First-principles data

Within a collision-limit estimate on ωB97M(2)//PBE0-D3(BJ), the gas-phase reaction BI2 → BI + I (remark: not checked against measurements) is found to have an upper bound on log10(k∞/s⁻¹) at 200 °C of -7.9, an upper bound on log10(k∞/s⁻¹) at 300 °C of -3.9 and an upper bound on log10(k∞/s⁻¹) at 400 °C of -1.1. the gas-phase reaction Mo(nPr)Cl5 → MoCl5 + nPr was studied in a collision-limit estimate on r²SCAN-D4//PBE0-D3(BJ) (remark: not checked against measurements; at the collision or kT/h limit), where its upper bound on log10(k∞/s⁻¹) at 200 °C equals 13.0 and its upper bound on log10(k∞/s⁻¹) at 300 °C equals 13.1. the gas-phase reaction LaPh3 → LaPh2 + Ph was studied in a collision-limit estimate on PBE0-D3(BJ) (remark: not checked against measurements), where its upper bound on log10(k∞/s⁻¹) at 200 °C equals -15.7, its upper bound on log10(k∞/s⁻¹) at 300 °C equals -9.7 and its upper bound on log10(k∞/s⁻¹) at 400 °C equals -5.4. Within a collision-limit estimate on CCSD(T)//PBE0-D3(BJ), the gas-phase reaction Ba(EtCp)2 → Ba(EtCp) + EtCp (remark: not checked against measurements) is found to have an upper bound on log10(k∞/s⁻¹) at 200 °C of -20.1, an upper bound on log10(k∞/s⁻¹) at 300 °C of -12.9 and an upper bound on log10(k∞/s⁻¹) at 400 °C of -7.9. the gas-phase reaction [ZnCl(OMe)]2 → 2 ZnCl(OMe) was studied in a collision-limit estimate on r²SCAN-D4//PBE0-D3(BJ) (remark: not checked against measurements), where its upper bound on log10(k∞/s⁻¹) at 200 °C equals -1.8, its upper bound on log10(k∞/s⁻¹) at 300 °C equals 1.8 and its upper bound on log10(k∞/s⁻¹) at 400 °C equals 4.3. Within a collision-limit estimate on r²SCAN-D4//PBE0-D3(BJ), the gas-phase reaction PtI3 → PtI2 + I (remark: not checked against measurements; spin-orbit coupling is treated only roughly) is found to have an upper bound on log10(k∞/s⁻¹) at 200 °C of -0.3, an upper bound on log10(k∞/s⁻¹) at 300 °C of 2.3 and an upper bound on log10(k∞/s⁻¹) at 400 °C of 4.2. Within a collision-limit estimate on CCSD(T)//PBE0-D3(BJ), the gas-phase reaction Zr(OMe)3(SH) → Zr(OMe)3 + SH (remark: not checked against measurements) is found to have an upper bound on log10(k∞/s⁻¹) at 200 °C of -23.5, an upper bound on log10(k∞/s⁻¹) at 300 °C of -16.2 and an upper bound on log10(k∞/s⁻¹) at 400 °C of -11.1. Within a collision-limit estimate on ωB97M(2)//PBE0-D3(BJ), the gas-phase reaction [ZrF4]2 → 2 ZrF4 (remark: not checked against measurements) is found to have an upper bound on log10(k∞/s⁻¹) at 200 °C of 6.6, an upper bound on log10(k∞/s⁻¹) at 300 °C of 8.5 and an upper bound on log10(k∞/s⁻¹) at 400 °C of 9.9. the gas-phase reaction AsH2(NMe2) → AsH2 + NMe2 was studied in a collision-limit estimate on ωB97M-V//PBE0-D3(BJ) (remark: not checked against measurements), where its upper bound on log10(k∞/s⁻¹) at 200 °C equals -5.7, its upper bound on log10(k∞/s⁻¹) at 300 °C equals -1.5 and its upper bound on log10(k∞/s⁻¹) at 400 °C equals 1.4. Within a collision-limit estimate on ωB97M(2)//PBE0-D3(BJ), the gas-phase reaction GaMe2(dmae) → GaMe2 + dmae (dmae: 2-dimethylaminoethoxo) (remark: not checked against measurements) is found to have an upper bound on log10(k∞/s⁻¹) at 200 °C of -31.5, an upper bound on log10(k∞/s⁻¹) at 300 °C of -22.4 and an upper bound on log10(k∞/s⁻¹) at 400 °C of -16.1. the gas-phase reaction B(CH2Ph)Cl2 → BCl2 + CH2Ph was studied in a collision-limit estimate on ωB97M-V//PBE0-D3(BJ) (remark: not checked against measurements), where its upper bound on log10(k∞/s⁻¹) at 200 °C equals -23.8, its upper bound on log10(k∞/s⁻¹) at 300 °C equals -16.2 and its upper bound on log10(k∞/s⁻¹) at 400 °C equals -10.8. Within a collision-limit estimate on r²SCAN-D4//PBE0-D3(BJ), the gas-phase reaction Pt(EtCp)Me3 → PtMe3 + EtCp (remark: not checked against measurements) is found to have an upper bound on log10(k∞/s⁻¹) at 200 °C of -9.1, an upper bound on log10(k∞/s⁻¹) at 300 °C of -3.8 and an upper bound on log10(k∞/s⁻¹) at 400 °C of -0.1. Within a collision-limit estimate on PBE0-D3(BJ), the gas-phase reaction ScCp2(NEt2) → ScCp2 + NEt2 (remark: not checked against measurements) is found to have an upper bound on log10(k∞/s⁻¹) at 200 °C of -10.6, an upper bound on log10(k∞/s⁻¹) at 300 °C of -5.2 and an upper bound on log10(k∞/s⁻¹) at 400 °C of -1.3. the gas-phase reaction GaHMe2 → GaMe2 + H was studied in a collision-limit estimate on CCSD(T)//PBE0-D3(BJ) (remark: not checked against measurements), where its upper bound on log10(k∞/s⁻¹) at 200 °C equals -21.0, its upper bound on log10(k∞/s⁻¹) at 300 °C equals -14.4 and its upper bound on log10(k∞/s⁻¹) at 400 °C equals -9.8. Within a collision-limit estimate on ωB97M(2)//PBE0-D3(BJ), the gas-phase reaction Hf(NMe2)3(SMe) → Hf(NMe2)3 + SMe (remark: not checked against measurements) is found to have an upper bound on log10(k∞/s⁻¹) at 200 °C of -25.3, an upper bound on log10(k∞/s⁻¹) at 300 °C of -17.6 and an upper bound on log10(k∞/s⁻¹) at 400 °C of -12.2. Within a collision-limit estimate on ωB97M(2)//PBE0-D3(BJ), the gas-phase reaction BiH2(NEtMe) → BiH2 + NEtMe (remark: not checked against measurements) is found to have an upper bound on log10(k∞/s⁻¹) at 200 °C of 0.0, an upper bound on log10(k∞/s⁻¹) at 300 °C of 3.2 and an upper bound on log10(k∞/s⁻¹) at 400 °C of 5.5. the gas-phase reaction AlMe2Cl(NH3) → AlMe2Cl + NH3 was studied in a collision-limit estimate on CCSD(T)//PBE0-D3(BJ) (remark: not checked against measurements), where its upper bound on log10(k∞/s⁻¹) at 200 °C equals 4.9, its upper bound on log10(k∞/s⁻¹) at 300 °C equals 7.0 and its upper bound on log10(k∞/s⁻¹) at 400 °C equals 8.5. Within a collision-limit estimate on PBE0-D3(BJ), the gas-phase reaction SeMe(CF3) → SeMe + CF3 (remark: not checked against measurements) is found to have an upper bound on log10(k∞/s⁻¹) at 200 °C of -10.1, an upper bound on log10(k∞/s⁻¹) at 300 °C of -5.1 and an upper bound on log10(k∞/s⁻¹) at 400 °C of -1.6. the gas-phase reaction Ir(iPr-amd)(cod) → Ir(iPr-amd) + cod (cod: 1,5-cyclooctadiene, iPr-amd: N,N'-diisopropylacetamidinato) was studied in a collision-limit estimate on r²SCAN-D4//PBE0-D3(BJ) (remark: not checked against measurements), where its upper bound on log10(k∞/s⁻¹) at 200 °C equals -31.4, its upper bound on log10(k∞/s⁻¹) at 300 °C equals -22.2 and its upper bound on log10(k∞/s⁻¹) at 400 °C equals -15.7. Within a collision-limit estimate on r²SCAN-D4//PBE0-D3(BJ), the gas-phase reaction InCp → In + Cp (remark: not checked against measurements; spin-orbit coupling is treated only roughly) is found to have an upper bound on log10(k∞/s⁻¹) at 200 °C of -16.1, an upper bound on log10(k∞/s⁻¹) at 300 °C of -10.3 and an upper bound on log10(k∞/s⁻¹) at 400 °C of -6.2. Within a collision-limit estimate on r²SCAN-D4//PBE0-D3(BJ), the gas-phase reaction Si(OMe)3(OAc) → Si(OMe)3 + OAc (remark: not checked against measurements) is found to have an upper bound on log10(k∞/s⁻¹) at 200 °C of -32.8, an upper bound on log10(k∞/s⁻¹) at 300 °C of -23.6 and an upper bound on log10(k∞/s⁻¹) at 400 °C of -17.1. Within a collision-limit estimate on ωB97M(2)//PBE0-D3(BJ), the gas-phase reaction GaHBr2 → GaHBr + Br (remark: not checked against measurements) is found to have an upper bound on log10(k∞/s⁻¹) at 200 °C of -23.5, an upper bound on log10(k∞/s⁻¹) at 300 °C of -16.5 and an upper bound on log10(k∞/s⁻¹) at 400 °C of -11.6. the gas-phase reaction BF3(OMe2) → BF3 + Me2O was studied in a collision-limit estimate on r²SCAN-D4//PBE0-D3(BJ) (remark: not checked against measurements), where its upper bound on log10(k∞/s⁻¹) at 200 °C equals 11.3 and its upper bound on log10(k∞/s⁻¹) at 300 °C equals 12.4. Within a collision-limit estimate on CCSD(T)//PBE0-D3(BJ), the gas-phase reaction Ag(hfac) → Ag + hfac (hfac: hexafluoroacetylacetonato) (remark: not checked against measurements) is found to have an upper bound on log10(k∞/s⁻¹) at 200 °C of -13.9, an upper bound on log10(k∞/s⁻¹) at 300 °C of -8.4 and an upper bound on log10(k∞/s⁻¹) at 400 °C of -4.6. the gas-phase reaction TiCp2(OiPr)2 → TiCp2(OiPr) + OiPr was studied in a collision-limit estimate on ωB97M(2)//PBE0-D3(BJ) (remark: not checked against measurements), where its upper bound on log10(k∞/s⁻¹) at 200 °C equals -12.0, its upper bound on log10(k∞/s⁻¹) at 300 °C equals -6.3 and its upper bound on log10(k∞/s⁻¹) at 400 °C equals -2.3. Within a collision-limit estimate on ωB97M-V//PBE0-D3(BJ), the gas-phase reaction Zr(SH)4 → Zr(SH)3 + SH (remark: not checked against measurements) is found to have an upper bound on log10(k∞/s⁻¹) at 200 °C of -22.1, an upper bound on log10(k∞/s⁻¹) at 300 °C of -15.0 and an upper bound on log10(k∞/s⁻¹) at 400 °C of -10.0. the gas-phase reaction W(CO)5(NMe3) → W(CO)5 + NMe3 was studied in a collision-limit estimate on ωB97M-V//PBE0-D3(BJ) (remark: not checked against measurements), where its upper bound on log10(k∞/s⁻¹) at 200 °C equals 3.3, its upper bound on log10(k∞/s⁻¹) at 300 °C equals 6.1 and its upper bound on log10(k∞/s⁻¹) at 400 °C equals 8.1. the gas-phase reaction AlMe3(NH3) → AlMe3 + NH3 was studied in a collision-limit estimate on ωB97M(2)//PBE0-D3(BJ) (remark: not checked against measurements), where its upper bound on log10(k∞/s⁻¹) at 200 °C equals 7.0, its upper bound on log10(k∞/s⁻¹) at 300 °C equals 8.7 and its upper bound on log10(k∞/s⁻¹) at 400 °C equals 9.9. Within a collision-limit estimate on r²SCAN-D4//PBE0-D3(BJ), the gas-phase reaction WCl4(OiPr)2 → WCl4(OiPr) + OiPr (remark: not checked against measurements) is found to have an upper bound on log10(k∞/s⁻¹) at 200 °C of -12.0, an upper bound on log10(k∞/s⁻¹) at 300 °C of -6.2 and an upper bound on log10(k∞/s⁻¹) at 400 °C of -2.1. Within a collision-limit estimate on PBE0-D3(BJ), the gas-phase reaction SiH2(NCMe) → SiH2 + MeCN (NCMe: acetonitrile) (remark: not checked against measurements) is found to have an upper bound on log10(k∞/s⁻¹) at 200 °C of 4.7, an upper bound on log10(k∞/s⁻¹) at 300 °C of 6.8 and an upper bound on log10(k∞/s⁻¹) at 400 °C of 8.3. Within a collision-limit estimate on r²SCAN-D4//PBE0-D3(BJ), the gas-phase reaction VFCl3 → VCl3 + F (remark: not checked against measurements) is found to have an upper bound on log10(k∞/s⁻¹) at 200 °C of -35.9, an upper bound on log10(k∞/s⁻¹) at 300 °C of -26.7 and an upper bound on log10(k∞/s⁻¹) at 400 °C of -20.3. the gas-phase reaction SbI → Sb + I was studied in a collision-limit estimate on CCSD(T)//PBE0-D3(BJ) (remark: not checked against measurements), where its upper bound on log10(k∞/s⁻¹) at 200 °C equals -6.5, its upper bound on log10(k∞/s⁻¹) at 300 °C equals -2.9 and its upper bound on log10(k∞/s⁻¹) at 400 °C equals -0.3.